Calculated properties

| crystal | symmetry | functional | lowest Γ-point phonon frequency excluding acoustic modes (imaginary reported as negative) [cm⁻¹] |
|---|---|---|---|
| Ti2TaVC4 | R-3m | MACE-MPA-0 (machine-learned potential) | 124.6 |